First-principles data

PBEsol predicts that a slab model of the (100) surface of SrFeCoSi₂ (around 12 angstroms thick, outermost strontium swapped out for barium) has a density of electronic states g(E) within roughly 0.2 eV on either side of the Fermi level of 0.691 states/eV per atom, a spin polarisation near the Fermi level of -16.29 % and a largest single-site spin moment (m_max) of 1.872 μB.
HSE06 predicts that a slab model of the (11-20) surface of Zr₂WVC₄ (around 8 angstroms thick, outermost zirconium swapped out for hafnium) has a density of electronic states g(E) within roughly 0.2 eV on either side of the Fermi level of 0.250 states/eV per atom.
PBEsol gives RhGa₃(100) (space group P4₂/mnm) (12.9 Å thin film) a density of electronic states g(E) within roughly 0.2 eV on either side of the Fermi level of 0.391 states/eV per atom.
PBEsol gives Cr₅Al (space group P4/mmm) (remark: doubtful) a density of electronic states g(E) within roughly 0.2 eV on either side of the Fermi level of 0.530 states/eV per atom, a spin polarisation near the Fermi level of -11.64 %, a Hill-averaged shear modulus GH of 120.3 GPa, a Young's modulus E in the Hill approximation of 297.0 GPa, an elastic stiffness coefficient c11 of 382.5 GPa and an elastic stiffness coefficient c12 of 72.68 GPa.
TASK gives Ag₂Te₂Se (space group C2/m) a density of electronic states g(E) within roughly 0.2 eV on either side of the Fermi level of 0.479 states/eV per atom.
HSEsol gives Ag₂In₃(100) (space group C2/m) (9.0 Å thin film) a density of electronic states g(E) within roughly 0.2 eV on either side of the Fermi level of 0.339 states/eV per atom.
HSE12s predicts that Co₃Zn(11-20) (space group P-6m2) (7.5 Å thin film) (remark: doubtful: the cells may be in different spin or electronic states, so their differences needn't come from the stated change) has a density of electronic states g(E) within roughly 0.2 eV on either side of the Fermi level of 0.176 states/eV per atom, a spin polarisation near the Fermi level of 38.08 % and a largest single-site spin moment (m_max) of 2.354 μB.
PBEsol predicts that TiAl₂(010) (space group Pmmn) (9.4 Å thin film) has a density of electronic states g(E) within roughly 0.2 eV on either side of the Fermi level of 0.828 states/eV per atom.
r2SCAN predicts that a slab model of the (101) surface of Mg₂Pt₄Pd₂B (film thickness ~9 Å, {111}-oriented with respect to the parent cubic axes, Ag in place of the outermost Mg) (remark: doubtful) has a density of electronic states g(E) within roughly 0.2 eV on either side of the Fermi level of 0.542 states/eV per atom.
HISS predicts that the (11-20) surface of Sc3Sb2S (space group P-3m1) (5.9 Å film) has a density of electronic states g(E) within roughly 0.2 eV on either side of the Fermi level of 0.290 states/eV per atom.
r2SCAN gives a (100) film of Mg4Pt2Ga3 (about 14 Å thick (on the ordered crystal's own axes), with Li for the outermost Mg) a density of electronic states g(E) within roughly 0.2 eV on either side of the Fermi level of 0.374 states/eV per atom.
r2SCAN gives Y₃AuAl₃Si₂(10-10) (space group P-62m) (17.9 Å thin film) a density of electronic states g(E) within roughly 0.2 eV on either side of the Fermi level of 0.394 states/eV per atom.
r2SCAN predicts that a (010) film of MgSc3Zn (about 10 Å thick ({001} on the underlying tetragonal axes), with Lu for the outermost Sc) has a density of electronic states g(E) within roughly 0.2 eV on either side of the Fermi level of 0.796 states/eV per atom.
r2SCAN predicts that Pd5Au2Zn2 (space group C2/m) has a density of electronic states g(E) within roughly 0.2 eV on either side of the Fermi level of 0.394 states/eV per atom.
r2SCAN predicts that a slab model of the (101) surface of MoCr₈ (film thickness ~8 Å, {310}-oriented with respect to the parent cubic axes, W in place of the outermost Cr) has a density of electronic states g(E) within roughly 0.2 eV on either side of the Fermi level of 0.864 states/eV per atom.
HSE12s predicts that La₃PSe₂(010) (space group C2/m) (6.4 Å thin film) has a density of electronic states g(E) within roughly 0.2 eV on either side of the Fermi level of 0.325 states/eV per atom.